Computed values

According to r2SCAN meta-GGA, ZnSn₂Pb₃S₆ (space group P4mm, #99) (external pressure of 0.5 GPa) has a calculated minimum direct energy gap of 0.392 eV.
According to PBE+SOC, CuAu-ordered Ga₂PAs ((001) in-plane biaxial strain of -3%) has a min. optical phonon freq. at Γ (imag. as negative) of 78.87 cm^-1.